Simulation summary

* MgO (magnesia) in Fm$\bar{3}$m, cubic, Ti–vacancy complex (TiMg–VO), charge +1, spin 1/2, about C2v symmetry, nucleus: Mg with 5 O at 2.06 to 2.14 Å, 3.0 Å from the atom with the most spin, mean of 2 alike: PBEsol on HSE06 geometries (remark: the isotropic part lacks core polarization) ²⁵Mg Fermi contact term a$_{iso}$ 1.71 MHz, anisotropic ²⁵Mg hyperfine coupling constant b (A∥ = a + 2b) -0.19 MHz